First-principles data

Task: estimate the DFT-r2SCAN result for Ba2CuIrO6 (space group I4/m).
Answer: ρ 7.81 g/cc, energy above the convex hull of competing phases 14 meV per atom and atomization energy per atom 5.01 eV/atom

Q: What does DFT (LDA) give for the (001) surface of D023-ZrGa3?
A: The γ_surf is 1.49 J m-2.

Q: What does r²SCAN+U give for MgCrTi(PO4)3 (space group R3c, #161)?
A: The modulus of rigidity (G) is 71 GPa and the E-modulus is 182 GPa.

Task: estimate the DFT-r2SCAN result for Hf5C4N (space group R-3m, #166).
Answer: B_0 251 GPa

Q: What does DFT-r2SCAN give for MgTaN2 (space group R-3m, #166)?
A: The square root of the Fermi-surface average of v_F² is 7.10 10⁵ m/s, the a-axis plasma frequency is 6.63 eV, the Drude plasma frequency for E ∥ b is 6.63 eV and the unscreened plasma frequency along c is 2.87 eV.

Q: What does DFT-r2SCAN give for MgHg2Cd2Te5 (space group Cm, #8) (window: 120 400)?
A: The Raman scattering efficiency of the strongest peak in the 120–400 cm⁻¹ range is 79.0 10⁻⁹ per cm and steradian, the total Raman efficiency S_tot in the 120–400 cm⁻¹ window without LO lines is 699.8 10⁻⁹ per cm and steradian, the area of the most intense Raman band in the 120–400 cm⁻¹ range as a percentage of the full-spectrum area is 4 % and the frequency of the highest optical mode at q = 0 neglecting LO–TO splitting is 248 1/cm.

Q: What does r²SCAN+rVV10, averaged at 300 K give for Ca3BN3 (space group P4/mmm, #123)?
A: The average effective mass of holes is 0.81 m_e.

Task: estimate the r²SCAN+rVV10 result for the (100) surface of Be2Sn2AsP3 (space group C2, #5).
Answer: γ_surf 1.15 J m-2

Q: What does DFT-r2SCAN give for Cu3InTe4 (space group P-4m2, #115) (remark: without scattering by electrons; metallic, and in good metals electrons carry most of the heat; the lattice part leaves out scattering by electrons, so may be too high)?
A: The phononic thermal conductivity κ_ph parallel to the crystallographic a axis at 300 K from the BTE at the r2SCAN level is 7.83 W m⁻¹ K⁻¹, the κ_L along b at 300 K (r2SCAN, phonon BTE) is 7.83 W m⁻¹ K⁻¹, the lattice thermal conductivity κ_L in the c direction at 300 K from the phonon BTE with the r2SCAN functional is 5.25 W m⁻¹ K⁻¹, the direction-averaged phonon thermal conductivity of the isotopically pure crystal at 300 K from the Boltzmann transport equation with r2SCAN is 7.07 W m⁻¹ K⁻¹ and the largest principal value of the r2SCAN BTE lattice thermal conductivity tensor at 300 K is 7.83 W m⁻¹ K⁻¹.

Q: What does AMSET without the carriers' screening of phonons (r²SCAN's bands fitted to HSE06's, with spin-orbit coupling) give for Cu2BeGeTe4 (space group I-4)?
A: The p-type carrier mobility at 600 K computed with AMSET is 260 cm² V⁻¹ s⁻¹, the AMSET-predicted Seebeck coefficient α at n_h = 10¹⁹ cm⁻³ and T = 600 K is 339 μV/K, the hole drift mobility along the second-best axis at T = 600 K from AMSET is 245 cm² V⁻¹ s⁻¹, the intrinsic hole–polar-phonon scattering rate at 600 K is 13.6 per ps, the polar optical phonon (POP) fraction of intrinsic hole scattering at 600 K is 81 % and the hole conductivity σ_p from AMSET (10¹⁹ holes/cm³, 600 K) is 237 S/cm.

Task: estimate the r²SCANh result for SrZn2O3 (space group Pmn2_1, #31).
Answer: atomic volume 13.7 Å3/atom

Q: What does DFT-r2SCAN give for VNi5Cu2 (space group I4/mmm)?
A: The ΔE_f is -0.09 eV/atom.

Q: What does DFT-r2SCAN give for ZrMn6Sn6 (space group P6/mmm)?
A: The modulus of rigidity (G) is 54 GPa and the E-modulus is 128 GPa.

Task: estimate the DFT-r2SCAN result for the (100) surface of sulvanite-type Cu3NbTe4.
Answer: ionization potential (IP) 4.56 eV

Task: estimate the DFT-r2SCAN result for Sc2ZnGa5 (space group Pbam).
Answer: net spin moment 0.00 μ_B/atom

Q: What does r²SCAN+rVV10 give for Sc3AsTe3 (space group P2_1/m, #11)?
A: The net spin moment is 0.00 μ_B/atom.

Task: estimate the r²SCAN, with independent particles result for VCo (space group Pm-3m, #221).
Answer: Im(ñ) of the film at 248 nm 3.27

Task: estimate the r²SCAN+rVV10 result for AgSb3 (space group R-3m, #166).
Answer: modulus of rigidity (G) 26 GPa and E-modulus 70 GPa

Task: estimate the r²SCAN+U with the gap of HSE06, with independent particles result for V2(SO4)3 (space group P2_1/c, #14).
Answer: Im(ñ) of the film at 193 nm 0.27 and refractive index n of the film at 193 nm 1.94

Q: What does DFT-HSE06 give for SrNb2O6 (space group P2_1/c, #14)?
A: The ΔE_f is -2.97 eV/atom.

Q: What does Meep, on r²SCAN give for Lu2Se (space group P6_3/mmc, #194)?
A: The extinction ratio of the wire grid at 365 nm is 14.1 dB and the wire-grid polarizer transmittance at 365 nm is 70 %.

Q: What does DFT-r2SCAN give for TaNb3 (space group Fm-3m, #225)?
A: The square root of the Fermi-surface average of v_F² is 6.30 10⁵ m/s, the a-axis plasma frequency is 8.83 eV, the Drude plasma frequency for E ∥ b is 8.83 eV and the unscreened plasma frequency along c is 8.83 eV.

Q: What does HSE06, of the electrons alone, at long wavelengths give for Ca2ScNbO6 (space group P21/c)?
A: The optical anisotropy Δn is 0.016 and the refractive index n is 2.048.

Task: estimate the DFT-r2SCAN result for the (001) surface of Mn7F16 (space group C2/m, #12).
Answer: γ_surf 0.18 J m-2

Q: What does DFT-r2SCAN give for LiCaNi2Ge2 (space group Pmn2_1, #31)?
A: The B_0 is 85 GPa.

Task: estimate the DFT-r2SCAN result for LuPaO4 (space group P4/mmm, #123).
Answer: atomic volume 12.5 Å3/atom

Task: estimate the DFT-r2SCAN result for Ni8AlSi2 (space group R-3c, #167).
Answer: B_0 212 GPa

Q: What does DFT-r2SCAN give for the (111) surface of Ti3MnCo4 (space group Im-3m, #229)?
A: The γ_surf is 2.67 J m-2.

Q: What does r²SCAN, with independent particles give for BaNb5O8 (space group P4/m)?
A: The Im(ñ) of the film at 365 nm is 1.11 and the refractive index n of the film at 365 nm is 2.29.

Task: estimate the r²SCAN+U result for Na2LiTiF6 (space group P2_1/c, #14) (remark: without LO-TO splitting).
Answer: highest-frequency Γ mode without LO–TO splitting 554 1/cm

Task: estimate the r²SCAN+rVV10, from the optical spectrum result for Sc5Sb4S (space group I4/mmm).
Answer: Drude plasma frequency 2.80 eV

Q: What does DFT-r2SCAN give for the (112) surface of Pd5Al6 (space group Immm)?
A: The E_vac − E_F is 4.51 eV.